CoPtPdNi [P4mm] was studied in PBE (remark: doubtful: it includes the strain energy of another functional's geometry), where its energy of formation equals -0.01 eV per atom.